First-principles data

## Ag1 Ba1 Ga1 Mg2 (I4mm)
r2SCAN results
density of states within about 0.4 eV of the Fermi energy: 0.602 states/eV per atom

## fluorite-type BaF2, Ca substituting for Ba (CaBa), 1 in 8
WC results
remark: doubtful: it includes the strain energy of another functional's geometry
energy of substitution: 0.44 eV

## Mg2 N1 Sr6 (Fm-3m)
optB88-vdW results
density of states within about 0.4 eV of the Fermi energy: 0.956 states/eV per atom

## Co1 Sb3 Zr5 (P63/mcm), Ir substituting for Co (IrCo), 1 in 4
HSE06 results
density of states within about 0.4 eV of the Fermi energy: 0.534 states/eV per atom

## Ca5 Mg4 Y1 (P4/mmm), neutral Y vacancy defect (VY), 40-atom cell, from the pure elements
r2SCAN results
remark: doubtful
E_f: 0.95 eV

## Ge5 Si5 Sn6 (P3m1), Sb substituting for Ge (SbGe) (site 3 of 5), 1 in 15
mBEEF results
remark: doubtful: it includes the strain energy of another functional's geometry
energy of substitution: 0.67 eV

## (10-10) Au1 O2 Rh1 surface (P63/mmc), 10.6 Å film
HSE06 results
specific surface energy: 1.14 J/m2

## Ag1 Al3 Cu1 Pt1 (Pmm2), Mn substituting for Cu (MnCu), 1 in 4
PBEsol+DMFT results
largest screened d-shell local moment in the paramagnetic phase: 3.280 μ_B
max. instantaneous d moment: 3.454 μ_B

## Br6 Mg1 Rb1 Sb1 (P312)
HSE06 results
calculated energy gap: 3.79 eV

## WSi4C5 (P3m1), B substituting for Si (site 2 of 4), 1 in 16
r2SCAN results
lattice constant a: 3.078 angstrom
cell length c: 13.05 angstrom
avg. dopant–NN distance (4 neighbors): 1.778 angstrom
relative change in volume per atom: -1.363 %

## Ag1 Cl6 Ta1 (R-3), neutral Ag vacancy defect (VAg), 32-atom cell
MS1 results
net spin magnetization integrated over the cell: 0.999 μ_B
maximum local spin moment: 0.146 μ_B

## Co1 Fe2 Mn2 (R3m)
SevenNet-l3i5 (machine-learned potential) results
bulk modulus B_0: 303 GPa

## Zr5InPb3 (P63/mcm), Zn substituting for In, 1 in 4
PBEsol results
density of states within about 0.4 eV of the Fermi energy: 0.679 states/eV per atom

## Ta2 Zr1 (Fd-3m), neutral Zr vacancy defect (VZr), 24-atom cell
HSE03 results
density of states within about 0.4 eV of the Fermi energy: 1.144 states/eV per atom

## (101) Mo1 Ni4 surface (I4/m), 8.9 Å film
HSE06 results
remark: doubtful: it includes the strain energy of another functional's geometry
specific surface energy: 2.85 J/m2

## Br2 Cs2 F4 Pt1 (I4/mmm)
N12 results
conduction-band effective mass: 0.60 m_e